In6GaAlN8 (space group Pm), ε_biax = -1% in the (001) plane | GFN1-xTB (tight binding) | energy relative to the unstrained cell 1.604 meV/atom | mean in-plane stress, positive in tension -1.457 GPa
InPN2 (space group P3m1), keeping the InBN2 lattice | rSCAN | density of states within about 0.2 eV of the Fermi level 0.374 states/eV per atom | mean Fermi velocity 3.438 10⁵ m/s
IrCu (space group Cmmm) | PET-OMat-S (machine-learned potential) | energy of formation 0.18 eV/atom
FeBNP (space group P-6m2) | SCAN (remark: not the ground state; doubtful: it includes the strain energy of another functional's geometry) | energy of formation 0.26 eV/atom
HfMoNbN3 (space group Imm2), at 16 GPa | MACE-MPA-0 (machine-learned potential) | volume 10.6 Å³/atom
MnFe6Co (space group P4/mmm) | MEAM (force field) | volume 11.7 Å³/atom
PtNiAl2 (space group P4/mmm), sheared by +1.12% between the [010] and [001] axes | DFT-PBEsol | lowest optical phonon at the zone centre (negative if imaginary) 110.3 cm⁻¹
Sc3In2N5 (space group I4/mmm), (001) in-plane biaxial strain of +1.5%, no out-of-plane cell relaxation | r2SCAN+D3(BJ) | calculated smallest direct gap 0.790 eV
AlNbAs2Br2 (space group P2/m) | PBE+D3(BJ) | energy of formation -0.34 eV/atom
HfTa2NbC4 (space group Cm), -2.25% biaxial strain in the (001) plane | DFT (r2SCAN) | lattice constant a 10.34 Å | lattice constant b 3.114 Å | lattice constant c 5.590 Å | density 12.77 g/cm³ | mean distance to the nearest neighbour 2.205 Å | shortest distance from C to its first shell of neighbours 2.191 Å
CuSn2ZnO4 (space group Imm2), at 3 GPa | r2SCAN+rVV10 | lattice constant a 5.340 Å | lattice constant b 5.438 Å | lattice constant c 8.350 Å | density 5.894 g/cm³ | mean distance to the nearest neighbour 2.014 Å | mean distance from the Cu site to its 4 nearest neighbours 1.947 Å
Mg4PbSiO8 (space group F-43m) | MACE-MPA-0 (machine-learned potential) | bulk modulus 143 GPa